First-principles data

G0W0@ωB97X-D3(BJ)//ωB97X-D3(BJ) run on gaseous H3PO3, name: phosphonic acid finished: IE of occupied level 1, numbered from the top with degenerate levels merged = 11.8 eV, IE of occupied level 2, numbered from the top with degenerate levels merged = 13.3 eV, IE of occupied level 3, numbered from the top with degenerate levels merged = 14.0 eV, IE of occupied level 4, numbered from the top with degenerate levels merged = 15.7 eV, IE of occupied level 5, numbered from the top with degenerate levels merged = 16.7 eV, IE of occupied level 6, numbered from the top with degenerate levels merged = 17.4 eV
PBEsol ΔSCF on r2SCAN+rVV10 geometries run on α-cristobalite SiO2(101) with 4.9 single silanols per nm², C atom (bonded to 3 C and Al; one of 3 alike) of intact adsorbed Al(tBu)3, coverage 0.61 per nm² (remark: not checked against measurements) finished: core-level C 1s binding-energy shift (relative to C bonded to 3 C and Al in gaseous Al(tBu)3) = -0.82 eV
PBEsol on rescaled r2SCAN geometries run on TaN (P-6m2, No. 187), Cl trapped at a vacancy of Ta, Cl next to 6 N and 7 Ta (remark: not checked against measurements; the small cell strains the interstitial, raising its energy) finished: binding energy Eb between the vacancy and the Cl interstitial (zero-point vibrations omitted, positive if binding is favourable) = 5.99 eV, Cl–vacancy binding energy (relative to interstitial Cl, positive for attraction, with r2SCAN ZPE correction) = 6.02 eV
binary-encounter-Bethe (BEB) theory on G0W0 levels//ωB97X-D3(BJ) run on gaseous InMe2(hfac), name: (hexafluoroacetylacetonato)dimethylindium (remark: not checked against measurements) finished: total EI cross section (10 eV) = 0.0469 Å², total EI cross section (12 eV) = 0.591 Å², total EI cross section (15 eV) = 2.05 Å², total EI cross section (20 eV) = 6.66 Å², total EI cross section (30 eV) = 15.3 Å², total EI cross section (50 eV) = 24.3 Å²
r2SCAN+rVV10 run on non-crystalline MgAl2O4, one He atom, at one cell's bottleneck, in a ring of 3 Al, 1 Mg and 4 O atoms, centred 1.68 Å from the nearest atom of the undisturbed glass, closest contact He to Al 1.93 Å, at the transition state (remark: a learned potential made the glass) finished: harmonic wavenumber ν̃ of the highest-frequency guest mode in a rigid glass matrix = 830 1/cm, 2nd highest harmonic frequency of the guest (host atoms fixed) = 580 1/cm
ωB97X-D3(BJ) run on gas-phase protolysis SiH(N(CH3)2)3 + CH3OH → SiH(N(CH3)2)2(OCH3) + HN(CH3)2 finished: new Si–O bond length in the first product = 1.65 Å, Mayer bond order between the newly bonded Si and O atoms in the first product = 1.15, Hirshfeld atomic charge of silicon in product 1 = 0.44 e, r(H–N) for the bond formed in the second product = 1.01 Å, MBO of the newly formed H–N bond in product 2 = 0.98
r2SCAN on HSE06 geometries run on diamond (C), O–vacancy pair (O_C–V_C), charge +1, spin 1/2, about Cs symmetry, nucleus: C with 4 C at 1.53 to 1.55 Å, 2.42 Å from the atom with the most spin, mean of 2 alike, the lower in isotropic coupling's size of 2 such (remark: may be spin-contaminated) finished: spin density integrated over the atom's Voronoi cell = 0.037 electrons
HSE06-D3(BJ)//r2SCAN+rVV10 run on Ge(001)-(2×1) with all other surface sites capped by H, reaction SiH3Cl(g) → SiH2Cl* + H* (dissociative adsorption; SiH2Cl goes to the Ge atom and H to the Sn atom) at the two atoms of one dimer (bare Ge and bare Sn), 2.56 nm² cell (remark: not checked against measurements) finished: adsorption energy prior to reaction, negative for binding = -0.59 eV, reaction energy relative to the separated reactants = -1.52 eV
rev-vdW-DF2 run on bare Ta(110), ordered monolayer of the thiol C11H22S (R-SH → RS* + ½ H2, R = undec-10-enyl), 5.21 molecules per nm², 2 per cell (remark: not checked against measurements) finished: per-molecule reaction energy ΔEr (from the uncoated surface and gaseous reactant, ΔEr < 0 favorable) = -3.42 eV, reaction energy per unit area relative to the uncoated surface and gas-phase molecules (negative = favorable) = -17.8 eV/nm², work function of the surface without the monolayer = 5.06 eV
HSE06 on r2SCAN geometries run on a-InGaZnO (In:Ga:Zn = 4:1:1), O atom (neighbours In at 2.19 Å (which has 5 O), In at 2.25 Å (5 O), In at 2.29 Å (5 O), In at 2.32 Å (6 O); 1.68 Å from the defect) at an O vacancy (charge +2; the missing O was bonded to 4 In; nearest metals In at 2.0 Å, In at 2.3 Å, In at 2.5 Å, In at 2.6 Å and In at 3.1 Å) (remark: such values missed their lab check; a learned potential made the glass; includes a lasting rearrangement of the glass) finished: ¹⁷O QCC (C_Q) = -1.06 MHz, electric-field-gradient (EFG) asymmetry η = 0.54
HSE06 (relaxed in HSE06) + transition-state theory with r2SCAN prefactors run on amorphous indium aluminum zinc oxide (In:Al:Zn = 3:1:2 in atomic ratio) with interstitial hydrogen, 154-atom sample no. 2 (remark: a learned potential made the glass; the activation energy is too high, to judge by measurements on In-Ga-Zn oxides) finished: activation energy for defect diffusion (charge +1, 100–400 °C) = 1.35 eV, log₁₀(D₀ / cm² s⁻¹) for charge state +1, 100–400 °C = -0.9
DD-r2SCAN run on ZnSe, selenium divacancy (V_Se–V_Se), in its lowest form at each charge (remark: not checked against measurements) finished: charge-state +2 relaxation volume, Fermi level pinned to the valence band edge = 7.0 Å^3, defect relaxation volume in charge state +2 at EF = E_CBM = 29.4 Å^3, biaxial strain coefficient of the defect formation energy ((001) plane, tensile positive), lowest value over all orientations, charge state +2, Fermi energy at the valence-band edge = -67 meV/%, maximum dE_f/dε over defect orientations for biaxial tensile strain in the (001) plane, q = +2, EF at the VBM = 20 meV/%, rate of change of the formation energy with uniaxial-stress tensile strain along [110], q = +2, Fermi energy at the valence band edge, lowest value over orientations = -37 meV/%, strain coefficient of the formation energy (tension positive) for uniaxial loading along [110] with free lateral relaxation, most positive over orientations, charge +2, Fermi level at EV = 48 meV/%
r2SCAN ΔSCF on HSE06 geometries run on HfSiO4/Si(001), O atom (bonded to 1 Si at 1.75 Å and 2 Hf at 2.09 to 2.17 Å; 1.9 Å from the defect's centre; 1.2 Å into the amorphous HfSiO4 from the interface) at an O vacancy (charge +2; 2.8 Å into the amorphous HfSiO4 from the interface) in a stack (remark: atoms' shifts narrowly missed their lab check; one small model of the interface; a final state kept from drawing electrons into an empty level) finished: O 1s XPS peak shift toward higher binding energy from the average position inside the amorphous HfSiO4 before the defect is introduced = 1.29 eV
B3LYP-D4/C-PCM run on third transition state in the aqueous cleavage of the Si-N bond of Si(OSiH3)(NH2)2-NHSiH3 (a cluster model of silicon oxynitride) by water (helped by NH3), 3 further explicit waters, etchant at 1 mol/L, associative path; at this point: H transfer finished: d(Si–N) for the bond to the leaving group = 1.743 Å, magnitude of the imaginary wavenumber = 1060 1/cm
HSE06 run on zinc-blende SiGe, interstitial Mn (Mn_i), an ordered alloy, charge +1, spin 2, about C3v symmetry, nucleus: Ge with 4 Si at 2.39 to 2.40 Å, 4.9 Å from the atom with the most spin, mean of 3 alike (remark: the isotropic part lacks core polarization) finished: a_iso(⁷³Ge) = -1.55 MHz, anisotropic ⁷³Ge hyperfine coupling constant b (A∥ = a + 2b) = -0.26 MHz
r2SCAN run on a C dangling bond (backed by three Si) near the interface of nitrided SiO2 on the polar faces of 4H-SiC, 0.9 Å into the 4H-SiC from interface 2, the C face, (000-1), of 4H-SiC against nitrided SiO2, total charge 0, reaction: C-H + H′2 → C-H′ + HH′ (remark: one path at one site in one model; the same calculation in HSE06 missed its lab check) finished: initial-state energy relative to the isolated neutral passivated site and gas-phase H2 = 1.02 eV, energy of the transition state with respect to a lone neutral passivated site and a free H2 molecule = 3.50 eV, final-state energy relative to the isolated neutral passivated site and gas-phase H2 = 1.02 eV